Within r²SCAN, Ag3Au6In (space group P2_1/m) is found to have a states at the Fermi level per eV per atom of its element (Ag 4d) of 0.042, a states at the Fermi level per eV per atom of its element (Au 5d) of 0.083, a states at the Fermi level per eV per atom of its element (In 5s) of 0.16 and a states at the Fermi level per eV per atom of its element (In 5p) of 0.36.
Within r²SCAN, Sr3Mg2Cu4 (space group C2/m) is found to have a states at the Fermi level per eV per atom of its element (Sr 4d) of 0.65 and a states at the Fermi level per eV per atom of its element (Cu 3d) of 0.057.
Within r²SCAN, MgTiAuZn (space group F-43m) is found to have a states at the Fermi level per eV per atom of its element (Ti 3d) of 1.36, a states at the Fermi level per eV per atom of its element (Au 5d) of 0.13 and a states at the Fermi level per eV per atom of its element (Zn 3d) of 0.009.
Within r²SCAN, Ce2Ru2Sn (space group Cmmm) is found to have a states at the Fermi level per eV per atom of its element (Ce 5d) of 0.47, a states at the Fermi level per eV per atom of its element (Ce 4f) of 0.65, a states at the Fermi level per eV per atom of its element (Ru 4d) of 0.26, a states at the Fermi level per eV per atom of its element (Sn 5s) of 0.008 and a states at the Fermi level per eV per atom of its element (Sn 5p) of 0.37.